Simulation summary

We ran r²SCAN-D4//ωB97X-D3(BJ) on dissociative electron attachment to gas-phase WO2S yielding O⁻ and WOS (remark: not checked against measurements; a ground state's spin is unsure) and found that its 0 K thermochemical limit for the reaction is 5.07 eV.
When dissociative electron attachment to gas-phase SeCl3 yielding Cl⁻ and SeCl2 is calculated with CCSD(T)//ωB97X-D3(BJ) (remark: not checked against measurements), the 0 K thermochemical limit for the reaction is -2.57 eV.
We ran PBE0-D3(BJ)//ωB97X-D3(BJ) on the gas-phase EI fragmentation pathway CF2ClBr + e⁻ → CF2Br + Cl⁺ + 2e⁻ and found that its 0 K thermochemical limit for the reaction is 16.32 eV.
We ran PBE0-D3(BJ)//ωB97X-D3(BJ) on the gas-phase electron-impact dissociative ionization HfCl3(NiPr2) + e⁻ → HfCl2(NiPr2)⁺ (rearranged) + Cl + 2e⁻ (remark: not checked against measurements) and found that its 0 K thermochemical limit for the reaction is 11.39 eV.
We ran PBE0-D3(BJ)//ωB97X-D3(BJ) on the gas-phase ion-pair formation e⁻ + Bi(OH) → Bi⁺ + OH⁻ + e⁻ (remark: not checked against measurements; an atom's spin-orbit lowering may be too small) and found that its 0 K thermochemical limit for the reaction is 8.48 eV.
When the gas-phase electron-impact dissociative ionization e + Hf(GeH3)Cl3 → HfCl3⁺ + GeH3 + 2e is calculated with PBE0-D3(BJ)//ωB97X-D3(BJ) (remark: not checked against measurements), the 0 K thermochemical limit for the reaction is 10.37 eV.
We ran PBE0-D3(BJ)//ωB97X-D3(BJ) on the gas-phase dissociative electron attachment e⁻ + GeMe(OMe)3 → GeMe(OMe)2⁻ + OCH3 (remark: not checked against measurements) and found that its 0 K thermochemical limit for the reaction is 1.83 eV.
We ran r²SCAN-D4//ωB97X-D3(BJ) on the gas-phase dissociative ionization e⁻ + GeMe2Cl2 → GeMeCl2 + CH3⁺ + 2 e⁻ (remark: not checked against measurements) and found that its 0 K thermochemical limit for the reaction is 13.23 eV.
We ran ωB97M-V//ωB97X-D3(BJ) on the gas-phase DEA channel BH2(OH) + e⁻ → BH2 + OH⁻ (remark: not checked against measurements) and found that its 0 K thermochemical limit for the reaction is 4.82 eV.
When the electron-induced heterolytic cleavage WCl(NH2) → W(NH2)⁺ + Cl⁻ in the gas phase is calculated with B2GP-PLYP-D3(BJ)//ωB97X-D3(BJ) (remark: not checked against measurements; a ground state's spin is unsure), the 0 K thermochemical limit for the reaction is 7.94 eV.
When dissociative electron attachment to gas-phase CoH2F yielding F⁻ and CoH2 is calculated with ωB97M-V//ωB97X-D3(BJ) (remark: not checked against measurements; a ground state's spin is unsure; a species has a lower, rearranged form), the 0 K thermochemical limit for the reaction is -0.08 eV.
When the gas-phase dissociative ionization e⁻ + Zr(OiPr)3 → Zr(OiPr)2⁺ + OiPr + 2 e⁻ is calculated with ωB97M-V//ωB97X-D3(BJ) (remark: not checked against measurements), the 0 K thermochemical limit for the reaction is 10.77 eV.
When the gas-phase ion-pair formation e⁻ + Mo(NtBu)Me → Mo(NtBu)⁺ + CH3⁻ + e⁻ is calculated with PBE0-D3(BJ)//ωB97X-D3(BJ) (remark: not checked against measurements), the 0 K thermochemical limit for the reaction is 8.82 eV.
When the NbF2Cl2⁻ + F dissociation channel of electron attachment to an isolated NbF3Cl2 molecule is calculated with r²SCAN-D4//ωB97X-D3(BJ) (remark: not checked against measurements; a ground state's spin is unsure), the 0 K thermochemical limit for the reaction is 3.39 eV.
When the gas-phase dissociative ionization e⁻ + NEt → CH3CHN⁺ (rearranged) + H + 2 e⁻ (parent molecule: ethylnitrene) is calculated with r²SCAN-D4//ωB97X-D3(BJ) (remark: not checked against measurements), the 0 K thermochemical limit for the reaction is 7.93 eV.
We ran B2GP-PLYP-D3(BJ)//ωB97X-D3(BJ) on the gas-phase dissociative ionization e⁻ + InMe2(NHtBu) → InMe(NHtBu) + CH3⁺ + 2 e⁻ (remark: not checked against measurements) and found that its 0 K thermochemical limit for the reaction is 12.43 eV.
We ran r²SCAN-D4//ωB97X-D3(BJ) on the gas-phase dissociative electron attachment e⁻ + FeF2(CO)2 → FeF2(CO)⁻ + CO (remark: not checked against measurements) and found that its 0 K thermochemical limit for the reaction is -1.44 eV.
We ran ωB97M-V//ωB97X-D3(BJ) on the gas-phase EI fragmentation pathway SiBrI2 + e⁻ → SiI2 + Br⁺ + 2e⁻ (remark: not checked against measurements) and found that its 0 K thermochemical limit for the reaction is 13.83 eV.
When dissociative ionization of gas-phase MoOF4 by electron impact to give MoF4⁺ + O + 2e⁻ is calculated with r²SCAN-D4//ωB97X-D3(BJ) (remark: not checked against measurements), the 0 K thermochemical limit for the reaction is 15.50 eV.
When dissociative ionization of gas-phase CHFCl by electron impact to give CHCl⁺ + F + 2e⁻ is calculated with ωB97M-V//ωB97X-D3(BJ) (remark: not checked against measurements), the 0 K thermochemical limit for the reaction is 13.95 eV.
When the gas-phase ion-pair formation e⁻ + BMe3(NCMe) → BMe2(NCMe)⁺ + CH3⁻ + e⁻ (NCMe: acetonitrile) is calculated with ωB97M-V//ωB97X-D3(BJ) (remark: not checked against measurements), the 0 K thermochemical limit for the reaction is 8.29 eV.
We ran r²SCAN-D4//ωB97X-D3(BJ) on the gas-phase ion-pair formation e⁻ + IrOCl → IrCl⁺ + O⁻ + e⁻ (remark: not checked against measurements) and found that its 0 K thermochemical limit for the reaction is 13.10 eV.
When the gas-phase dissociative electron attachment e⁻ + TeEt2 → TeEt + C2H5⁻ is calculated with CCSD(T)//ωB97X-D3(BJ) (remark: not checked against measurements), the 0 K thermochemical limit for the reaction is 2.38 eV.
We ran r²SCAN-D4//ωB97X-D3(BJ) on the gas-phase dissociative ionization e⁻ + Pt(MeCp)Me → PtMe⁺ + MeCp + 2 e⁻ (remark: not checked against measurements; a ground state's spin is unsure; lacks the spin-orbit correction) and found that its 0 K thermochemical limit for the reaction is 11.56 eV.